| Compound | Symmetry | System | Theory | Result |
|---|---|---|---|---|
| MgZn3O4 | Cc | - | PET-OMat-S (machine-learned potential) | atomic volume 12.4 Å³/atom |
| GeO2 (germanium dioxide) | C2/c, #15 | +1.6% biaxial strain parallel to (001), zero out-of-plane strain | DFT-PBE | mean NN distance 1.753 Å; distance from germanium to the closest atom in its first coordination shell 1.736 Å; maximum first-shell bond length around germanium 1.771 Å |
| ordered Sn0.625Si0.375 | Cm, #8 | - | hybrid DFT (HSE06) | computed band gap E_g 0.17 eV |
| Ge1 Si1 W1 | I4mm, #107 | - | revPBE | density of states within about 0.2 eV of the Fermi energy 0.168 states/eV per atom; Fermi-surface average of v_F 4.857 10⁵ m/s |